With r²SCAN+rVV10 with HSE06 band edges + a hydrogenic model with r²SCAN's band mass, we obtain for a F_{i} center in rock-salt lead sulfide (remark: a lower state may be missing; spin-orbit coupling matters here, and is left out; this method missed its lab check) a (0/−) defect level above the top of the valence band of 0.00 eV and a (0/−) defect level below the bottom of the conduction band of 0.80 eV.

Calculations on gaseous Pt(allyl)2 (name: bis(allyl)platinum) with G0W0@ωB97X-D3(BJ)//ωB97X-D3(BJ) (remark: not checked against measurements) yield an EB of occupied level 7 (numbered from the HOMO, degenerate levels grouped) of 12.3 eV, an EB of occupied level 8 (numbered from the HOMO, degenerate levels grouped) of 13.4 eV, an EB of occupied level 9 (numbered from the HOMO, degenerate levels grouped) of 14.0 eV, an EB of occupied level 10 (numbered from the HOMO, degenerate levels grouped) of 14.7 eV, an EB of occupied level 11 (numbered from the HOMO, degenerate levels grouped) of 16.2 eV and an EB of occupied level 12 (numbered from the HOMO, degenerate levels grouped) of 16.6 eV.

With RPBE on r²SCAN geometries, we obtain for a Si_{C} center in MoC (molybdenum monocarbide) (space group P-6m2) (rich limits from the elemental reference phases or the onset of spontaneous vacancy formation, neglecting secondary compound phases) (remark: not checked against measurements) a solution energy of Si under Mo-rich conditions, relative to bulk Si of 2.32 eV and a solution energy of Si under C-rich conditions, relative to bulk Si of 2.69 eV.

With RPBE, we obtain for vacancy-assisted diffusion of substitutional Al on Ag sites in Ag (silver) (path: the lowest for long-range travel) (remark: a rival form or path lies close; the same calculation in PBEsol missed its lab check) a lowest eigenvalue of the saddle-point elastic dipole tensor relative to the orientation-averaged ground state (positive for lattice expansion) of -0.1 eV, an intermediate principal value of the saddle-point elastic dipole tensor relative to the orientation-averaged ground state (positive = expansive) of 0.4 eV and a max. principal value of the migration dipole tensor, transition state minus orientational average of the ground state (> 0 for expansion) of 4.0 eV.

Calculations on an Al atom (bonded to 2 C and Cl, and to F of the surface) of intact adsorbed AlMe2Cl on (0001)-oriented AlN with three-quarters of a monolayer of fluorine atoms, referenced to the topmost aluminum layer (θ = 1.00 nm⁻²) with r²SCAN ΔSCF on r²SCAN+rVV10 geometries (remark: its lab check passed, but had no case like this; the slab has an unscreened polarization field; at best metastable, as a reacted form is lower; a bond of the surface opens) yield a ΔBE_final(Al 2p3/2) vs. substrate peak of 0.61 eV.

With r²SCAN on HSE06 geometries, we obtain for an Ir_{i} center in beta-silicon nitride (charge 0, spin 1/2, about C1 symmetry, nucleus: Si with 4 N at 1.74 to 1.82 Å and 1 Ir at 2.34 Å, 2.34 Å from the atom with the most spin) (remark: the isotropic part lacks core polarization) an A_iso(²⁹Si) of 10.6 MHz and an anisotropic ²⁹Si hyperfine constant b (A∥ = a + 2b) of -0.60 MHz.

With r²SCAN+rVV10, we obtain for the band of the umbrella of CH3 bonded to N (mixed with the antisymmetric deformation of CH3 bonded to Si; 2 modes per cell) at the reacting site after the step SiMe3(NMe2) → SiMe3* + NMe2* on bare (100)-oriented Cu (cell area 1.0 nm²) (remark: such values missed their lab check in r2SCAN+rVV10; the product may have lower forms) a position of the band's lowest-lying mode in the harmonic approximation of 1402 cm^-1 and a highest harmonic normal-mode frequency within the band of 1428 cm^-1.

Calculations on a C_{O}-La_{Hf} pair in ferroelectric orthorhombic hafnium oxide (charge 0, spin 1/2, on the O site with 4 Hf at a mean 2.18 Å, about C1 symmetry, nucleus: C with 1 O at 1.41 Å, 3 Hf at 2.14 to 2.57 Å and 1 La at 2.58 Å, part of the defect and with the most spin) with HSE (remark: the electron may be partly the host's own) yield an isotropic HFCC for ¹³C of 38.4 MHz, a b(¹³C) (where A∥ = a + 2b) of 56.6 MHz, a Voronoi spin population of the atom of 0.601 electrons, a PAW-sphere s spin population of the atom of 0.016 electrons and a p-projected spin magnetization within the atom's PAW sphere of 0.299 electrons.

Calculations on B on C's site next to N on C's site in C (space group Fd-3m) (charge -1, spin 1/2, about Cs symmetry, nucleus: C with 4 C at 1.53 to 1.55 Å, 2.36 Å from the atom with the most spin) with HSE yield an isotropic HFCC for ¹³C of 32.4 MHz, a b(¹³C) (where A∥ = a + 2b) of 2.34 MHz, a Voronoi spin population of the atom of 0.025 electrons, a PAW-sphere s spin population of the atom of 0.004 electrons and a p-projected spin magnetization within the atom's PAW sphere of 0.010 electrons.

Calculations on B-site vanadium in cubic boron nitride (charge +1, spin 1/2, about D2d symmetry, nucleus: V with 4 N at 1.79 Å, part of the defect and with the most spin) with r²SCAN on HSE06 geometries (remark: transition-metal guests' couplings missed their lab check; the orbital term is left out, and may be large) yield an A_dip(⁵¹V) (A∥ = A_iso + 2A_dip) of -91.4 MHz.

Calculations on a Br atom (bonded to Ti, and to 3 Mo of the surface; one of 2 alike) of intact adsorbed TiBr4 on bare Mo(110) (coverage 0.89 per nm²) with RPBE ΔSCF on r²SCAN+rVV10 geometries (remark: not checked against measurements; partly dissociated, with a bond stretched by over 18%; at best metastable, as a reacted form is lower) yield a Br 3d5/2 binding energy shift relative to Br bonded to Ti in gas-phase TiBr4 (work function of the adsorbate-free surface added) of -1.55 eV.

With HSE, we obtain for Mn on Ga's site next to S on N's site in wurtzite GaN (space group P63mc) (charge 0, spin 5/2, about Cs symmetry, nucleus: Ga with 4 N at 1.91 to 1.96 Å, 3.22 Å from the atom with the most spin, mean of 2 alike) (remark: the isotropic part lacks core polarization) an isotropic hyperfine parameter a(⁶⁹Ga) of 10.4 MHz and a dipolar hyperfine coupling T(⁶⁹Ga) (A∥ = A_iso + 2T) of 0.74 MHz.